DFT (r2SCAN) gives Co5ZnGa4 (space group P4/mmm) a largest atomic moment of 1.02 μB, a magnetisation of 0.00 T and a size of the spin polarisation at Fermi level of 0.00 %.

r2SCAN+rVV10 gives ThSbF (space group I41md) a bulk modulus of 102 GPa.

r2SCAN+U gives Mg35Mn4GeO40 (space group Cm) an energy above competing phases of 44 meV/atom.

DFT-PBEsol gives Ru2TaSb (space group I4/mmm) a shear modulus of 71 GPa and a Young's modulus of 195 GPa.

DFT (r2SCAN) gives a neutral Ag vacancy in Sr2AgP (space group R-3m) (Ag-rich) a formation energy of -0.22 eV.

r2SCAN+U gives La16Ni7VO24F16 (space group P-1) a shear modulus of 49 GPa and a Young's modulus of 128 GPa.

DFT (r2SCAN) predicts that CaThC3 (space group Cmcm) has a density of 5.87 g/cm³, an energy above competing phases of 184 meV/atom, a cohesive energy of 6.33 eV/atom and a states at Fermi level of 0.25 per eV per atom.

r2SCAN+U gives AgFeO3 (space group Pnma) a formation energy of -0.88 eV/atom.

DFT (r2SCAN) gives the (110) surface of Ti3ReO (space group Cmcm) (remark: perhaps lowered by a distortion) a surface energy of 1.84 J/m2.

r2SCAN (on a learned potential's structures, which DFT didn't relax again where its forces were small, with any size correction from that potential's own relaxations) gives Ba3Rh2O9 (space group P63/mmc) (ion: Cu, by: interstitial, directions: 1) a migration barrier for interstitial Cu along the easiest path of 2.71 eV.

DFT (r2SCAN) gives Ti7Rh10Ga3 (space group P4/mmm) a largest atomic moment of 0.36 μB, a magnetisation of 0.00 T, a size of the spin polarisation at Fermi level of 0.00 % and a lead of parallel spins over the best other order of -5 meV per magnetic atom.

DFT (r2SCAN) gives Ir10Au22Be15 (space group Pm) a volume of 13.9 Å³/atom.